HSE06 run on I4In2RbTl (space group #10), Cd dopant on a Tl site, 1 out of 4 (remark: doubtful: it includes the strain energy of another functional's geometry) finished: substitution energy = 1.62 eV
PBEsol run on AsHf (space group #160), Zr dopant on a Hf site (site 2 of 2), 1 out of 14 finished: substitution energy = -0.40 eV
GAM run on MoSTe3W (space group #8), As dopant on a Te site (site 1 of 3), 1 out of 12 (remark: doubtful: it includes the strain energy of another functional's geometry) finished: substitution energy = 0.74 eV
PBEsol run on Mg5Ag6Al (space group C2/m), Ga substituting for Mg (site 3 of 3), 1 in 10 finished: substitution energy = 0.39 eV
SevenNet-0 (machine-learned potential) run on Ge3Mo2Si3W (space group #8), Nb dopant on a Mo site (next to 6 Ge and 4 Si), 1 out of 6 finished: substitution energy = 0.10 eV
r²SCAN+SOC run on AcBiK2Se4 (space group #10), La dopant on an Ac site, 1 out of 4 (remark: doubtful: it includes the strain energy of another functional's geometry) finished: substitution energy = -0.06 eV
PBEsol run on CaHf4S8 (space group R-3m), Nb substituting for Hf (site 1 of 2), 1 in 8 (remark: doubtful) finished: substitution energy = 1.51 eV
r²SCAN run on C6Si5Sn (space group #21), B dopant on a C site (next to 4 Si), 1 out of 12 finished: substitution energy = 2.17 eV
LDA run on 4H-CSi, As dopant on a C site (site 2 of 2), 1 out of 36 (remark: doubtful: it includes the strain energy of another functional's geometry) finished: substitution energy = 4.03 eV
optB88-vdW run on Sb2Se2Te (space group #160), S dopant on a Se site (6-fold site), 1 out of 14 finished: substitution energy = -0.16 eV
rev-vdW-DF2 run on LaRh3 (space group C2/m), Ir substituting for Rh (site 3 of 3), 1 in 27 (remark: doubtful: it includes the strain energy of another functional's geometry) finished: substitution energy = -0.05 eV
LDA run on AlNb6W (space group #200), Cd dopant on an Al site, 1 out of 4 (remark: doubtful: it includes the strain energy of another functional's geometry) finished: substitution energy = 1.33 eV
HSE06 run on CoSnTi4 (space group #124), Cd dopant on a Sn site, 1 out of 4 finished: substitution energy = 0.89 eV
PET-OMAD-S (machine-learned potential) run on Nb2Pd9Bi (space group P4/mmm), Ta substituting for Nb, 1 in 4 finished: substitution energy = -0.32 eV
HSE06 run on AlBa (space group #166), Tl dopant on an Al site, 1 out of 14 finished: substitution energy = -0.09 eV
MS-PBEl run on Al3AsInSb3 (space group #1), P dopant on an As site, 1 out of 4 finished: substitution energy = -0.04 eV
r²SCAN run on hexagonal close-packed Ni, Sn on a lattice site, 1 out of 36 finished: substitution energy = 0.16 eV
HSE06 run on CsCl-type RhIn (space group Pm-3m), Si substituting for Rh, 1 in 16 finished: substitution energy = 3.36 eV
r²SCAN run on AsBa2BiCd (space group #36), Ge dopant on an As site, 1 out of 6 finished: substitution energy = 1.81 eV
N12 run on As2InRbZn (space group #12), Cd dopant on a Zn site, 1 out of 6 (remark: doubtful: it includes the strain energy of another functional's geometry) finished: substitution energy = 0.22 eV
BEEF-vdW run on F6Na2Ru (space group #162), Mg dopant on a Na site, 1 out of 6 (remark: doubtful: it includes the strain energy of another functional's geometry) finished: substitution energy = -1.87 eV
SG4 run on Ca3ScAu4 (space group P4/mmm), Zn substituting for Au (14-fold site), 1 in 16 (remark: doubtful: it includes the strain energy of another functional's geometry) finished: substitution energy = 1.05 eV
vdW-DF-cx run on Ba3SrPt2O9 (space group P-3m1), Cs substituting for Ba (9-fold site), 1 in 6 (remark: doubtful: it includes the strain energy of another functional's geometry) finished: substitution energy = 3.90 eV
PBEsol run on In7Mg (space group #225), Ca dopant on a Mg site, 1 out of 4 finished: substitution energy = -1.12 eV